{"compound": "cubic Br6 Rb2 Ta1", "space_group": "Fm-3m, no. 225", "method": "DFT (PBEsol)", "volume [Å³ per atom]": 31.7}
{"compound": "Sr3CdO4", "space_group": "Pm-3m", "method": "hybrid DFT (HSE06)", "volume [Å³ per atom]": 16.2}